First-principles data

InGaZnO4 in a low-density amorphous state at 5.53 g/cm³, In atom (bonded to 5 O at 2.09 to 2.20 Å), quenched sample no. 7, free of defects
functional: LAK on r²SCAN geometries
remark: such values missed their lab check, which had only other elements; a learned potential made the glass
indium-115 quadrupolar coupling C_Q: 289 MHz